Q: What does r2SCAN give for the point defect Hg(In) (site 4 of 5) in ordered In0.875Ga0.125P0.75Sb0.25 (Cm) (1 in 14)?
A: The substitution energy E_sub is 1.42 eV.

Q: What does HLE16 give for a (100)-oriented surface of CdSr2As2 (Cmc21) (8.8 Å film)?
A: The ionization potential is 4.25 eV.

Task: estimate the HSE06 result for a (11-20)-oriented surface of Au2Pd (R-3m) (5.7 Å film).
Answer: density of electronic states g(E) within roughly 0.2 eV on either side of the Fermi level 0.339 states/eV per atom

Task: estimate the r2SCAN+SOC result for the point defect Mg(In) in ordered In0.2Al0.8P (Cm) (1 in 5) (remark: doubtful: it includes the strain energy of another functional's geometry).
Answer: substitution energy E_sub 0.49 eV

Task: estimate the HISS result for the point defect Ag(Zn) in ZnNiPd2Sc4 (R-3m) (1 in 4).
Answer: density of electronic states g(E) within roughly 0.4 eV on either side of the Fermi level 0.508 states/eV per atom

Q: What does r2SCAN give for a neutral Rh interstitial in Ba6RhSb2 (P31m) (27-atom cell)?
A: The density of electronic states g(E) within roughly 0.4 eV on either side of the Fermi level is 0.645 states/eV per atom.

Q: What does PBE0 give for In2AlPAs2 (P3m1)?
A: The calculated max. energy gap near EF is 1.839 eV and the calculated E_gap (HOMO-LUMO) is 1.839 eV.

Q: What does PBEsol give for the (11-20) surface of Ta4C2SbAs (P-6m2) (5.0 Å film)?
A: The density of electronic states g(E) within roughly 0.2 eV on either side of the Fermi level is 0.627 states/eV per atom.

Q: What does LAK give for a (001)-oriented surface of IrSiTe (P21/c) (8.7 Å film) (remark: doubtful: it includes the strain energy of another functional's geometry)?
A: The surface energy σ is 0.93 J/m².

Q: What does PBEsol give for the neutral point defect V(Sn) (site 2 of 3) in Sn4CuAg3La2 (P-4m2) (30-atom cell, from the pure elements) (remark: doubtful)?
A: The E_f is 1.28 eV.

Task: estimate the PBEsol result for a (010)-oriented surface of CrCoP2 (P21/m) (6.1 Å film).
Answer: ⟨dNN⟩ 2.182 Å, slab thickness between the outermost nuclei 4.764 Å and shortest interatomic distance 2.085 Å

Task: estimate the LDA result for a (110)-oriented surface of VMoTa4C6 (C2/m) (8.8 Å film).
Answer: density of electronic states g(E) within roughly 0.2 eV on either side of the Fermi level 0.494 states/eV per atom

Task: estimate the r2SCAN result for the neutral point defect V(Si) in Sc4SiTe3 (P2/c) (32-atom cell).
Answer: density of electronic states g(E) within roughly 0.4 eV on either side of the Fermi level 0.574 states/eV per atom

Task: estimate the r2SCAN+D3(BJ)-ATM result for a (100)-oriented surface of AlRu4Ti3 (I4/mmm) (10.7 Å film).
Answer: density of electronic states g(E) within roughly 0.2 eV on either side of the Fermi level 0.548 states/eV per atom

Q: What does LDA give for a 2D slab of ZrTe3 (P21/m) (2 layers)?
A: The calculated bandgap energy is 0.00 eV.
As measured, bulk ZrTe3 (monoclinic, P21/m) has a band gap of 0 eV (a metal, no gap).

Q: What does r2SCAN give for a neutral Pt-on-Ge antisite (site 1 of 2) in PtGe2 (P-1) (36-atom cell)?
A: The density of electronic states g(E) within roughly 0.4 eV on either side of the Fermi level is 0.381 states/eV per atom.

Q: What does PBEsol give for the point defect Mo(Ru) in pyrochlore Ru2Lu2O7 (1 in 8)?
A: The substitution energy E_sub is -2.93 eV.

Task: estimate the r2SCAN result for the neutral point defect V(O) (site 2 of 4) in W2LuKO8 (C2/c) (24-atom cell).
Answer: total spin moment per cell 2 Bohr magnetons

Task: estimate the SCAN+rVV10 result for Fe substituting for Ga (6-fold site) in beta-Ga2O3 (C2/m) (1 in 16).
Answer: total spin moment per cell 5 Bohr magnetons and maximum spin magnetic moment on a single atom 4.154 Bohr magnetons

Q: What does LDA give for a (11-20)-oriented surface of SnCuSb (P3m1) (4.0 Å film) (remark: doubtful)?
A: The density of electronic states g(E) within roughly 0.2 eV on either side of the Fermi level is 0.544 states/eV per atom.

Task: estimate the r2SCAN result for the point defect Lu(Mo) in A15 SnMo3 (1 in 24).
Answer: density of electronic states g(E) within roughly 0.4 eV on either side of the Fermi level 0.534 states/eV per atom

Task: estimate the SevenNet-0 (machine-learned potential) result for the point defect Si(In) (site 2 of 2) in InKBr3 (P-3) (1 in 8).
Answer: substitution energy E_sub 0.81 eV

Q: What does LDA give for AlInAuCuTe4 (I-4) (remark: doubtful: it includes the strain energy of another functional's geometry)?
A: The mixing energy relative to Cu2InAlTe4 and Au2InAlTe4 in the I-42m structure is -4.240 meV per atom.

Task: estimate the LDA result for a (110)-oriented surface of Al4Cu (I4/mmm) (4.0 Å film).
Answer: work function φ 4.58 eV